First-principles data

r2SCAN predicts that Y6Ga2O [P21/c] has a mean Bader basin volume (Y) of 22.2 Å³, a mean Bader basin volume (Ga) of 38.2 Å³ and a mean Bader basin volume (O) of 14.5 Å³.

r2SCAN gives TlHF3 [C2/c] an electrons per atom (filled shells, Tl 6s) of 1.2, a band centre from the valence band top (filled shells, Tl 6s) of -3.22 eV, an electrons per atom (filled shells, Tl 6p) of 0.5, a band centre from the valence band top (filled shells, Tl 6p) of -3.65 eV, an electrons per atom (filled shells, H 1s) of 0.3 and a band centre from the valence band top (filled shells, H 1s) of -7.23 eV.

r2SCAN+rVV10 gives KTl2RuBr8 [P2/m] a mean Bader charge (K) of 0.84 e, a mean Bader charge (Tl) of 0.86 e, a mean Bader charge (Ru) of 0.89 e and a mean Bader charge (Br) of -0.43 e.

HSE06 predicts that PuPoO4 [I4_1/amd] has a calculated band gap of 2.75 eV.

r2SCAN predicts that MgPd3Ag [C2/c] has a field gradient Vzz (Mg) of -0.47 ×10²¹ V/m², a field gradient's asymmetry (Mg) of 0.25, a quadrupole coupling size (Mg) of 2.25 MHz, a highest NQR line (Mg) of 0.668 MHz, a field gradient Vzz (Ag) of -4.23 ×10²¹ V/m² and a field gradient's asymmetry (Ag) of 0.46.

r2SCAN gives CaAg8Zn2 [C2/m] a resistivity times mean free path along worst axis of 19.1 ×10⁻¹⁶ Ω m².

HSE06 gives Sr3ZnRhO6 [R-3c] a hole mass in the heaviest direction of 4.0 m_e, a hole density of states mass of 1.7 m_e and an effective density of valence states at 300 K of 5.5e+19 per cm³.

HSE06 gives Er6CoBr10 [P-1] (remark: 4f levels left out) a calculated band gap of 0.64 eV.

r2SCAN+rVV10 predicts that Cu2InSnSe4 [I-42m] has a states at the Fermi level of 0.39 per eV per atom.

r2SCAN+rVV10 predicts that Mn3CrSe8 [R-3m] has a formation energy of -0.69 eV/atom.

r2SCAN predicts that Ti8C3N4 [C2/m] has a resistivity times mean free path along worst axis of 20.3 ×10⁻¹⁶ Ω m².

r2SCAN+rVV10 gives AuBrF [Imma] a formation energy of -0.55 eV/atom.

r2SCAN+rVV10 predicts that BaSr2Al2Sb4 [C2/m] has a plasma frequency of 0.70 eV, a rms Fermi velocity of 3.47 ×10⁵ m/s, a resistivity times mean free path of 365 ×10⁻¹⁶ Ω m², a lowest plasma frequency of 0.39 eV, a highest plasma frequency of 0.86 eV and a resistivity times mean free path along best axis of 270 ×10⁻¹⁶ Ω m².

r2SCAN gives Zr3PdCu2Al3 [P-62m] an elastic constant (C11) of 223 GPa, an elastic constant (C12) of 81.4 GPa, an elastic constant (C13) of 104 GPa, an elastic constant (C33) of 206 GPa and an elastic constant (C44) of 101 GPa.

r2SCAN predicts that fergusonite YNbO4 [C2/c] has a mean Bader basin volume (Y) of 11.8 Å³, a mean Bader basin volume (Nb) of 9.6 Å³ and a mean Bader basin volume (O) of 13.1 Å³.

r2SCAN predicts that In7Ga2Bi2 [C2/m] has a mean Bader basin volume (In) of 26.3 Å³, a mean Bader basin volume (Ga) of 21.9 Å³ and a mean Bader basin volume (Bi) of 31.3 Å³.

r2SCAN+rVV10 shifted to the HSE06 gap predicts that Cs2LiNbS4 [P-1] has a refractive index at long wavelengths of 2.10, an electronic permittivity of 4.41, a refractive index at 589 nm of 2.22, a birefringence at long wavelengths of 0.055, a birefringence at 589 nm of 0.066 and a Abbe number of 11.

r2SCAN gives Aurivillius-phase strontium bismuth tantalate [Cmc2_1] a mean Bader charge (Sr) of 1.63 e, a mean Bader charge (Bi) of 1.98 e, a mean Bader charge (Ta) of 3.02 e and a mean Bader charge (O) of -1.29 e.

HSE06 gives CaY2S4 [Cmcm] a calculated least direct gap of 2.58 eV and a calculated band gap with spin-orbit coupling of 2.23 eV.

r2SCAN predicts that Ni5Pt6In [P2/m] has a formation energy of -0.19 eV/atom.

r2SCAN gives VAuGa [P4/nmm] a states at the Fermi level of 0.58 per eV per atom.

r2SCAN gives HfNi7As2 [I4/mmm] a magnetic moment of 0.08 μB/atom.

r2SCAN gives HfNb2Fe9 [R-3m] a mean Bader charge (Hf) of 1.62 e, a mean Bader charge (Nb) of 0.91 e and a mean Bader charge (Fe) of -0.38 e.

r2SCAN predicts that Nb4GaC2 [R-3m] has a mean Bader charge (Nb) of 1.12 e, a mean Bader charge (Ga) of -0.73 e and a mean Bader charge (C) of -1.87 e.